Simulation summary

Crystal, Space group, Method, ρ × λ (worst axis) [×10⁻¹⁶ Ω m²]
Ca₂YRh₄Sb₃, "P-4m2, No. 115", r2SCAN, 29.9